Computed values

Compound; Symmetry; Method; Crystallographic density Dx [g/cc]; Energy relative to competing phases [meV atom⁻¹]; E_coh [eV per atom]; Density of states at the Fermi level [per eV per atom]
tin molybdenum oxide SnMo4O6; P4/mbm, no. 127; r2SCAN; 7.59; 4; 5.62; 0.28